Computed values

| Compound | Symmetry | System | Theory | Result |
|---|---|---|---|---|
| FeNi$_{2}$ | P2/m | +5.4% shear deformation between [010] and [001] | EAM (force field) | strain energy 14.00 meV atom⁻¹; τ 7.688 GPa |
| La$_{4}$Mg$_{3}$Sn | R-3m | - | r2SCAN | DOS near E$_{F}$ (about ±0.2 eV) 0.946 states/eV per atom |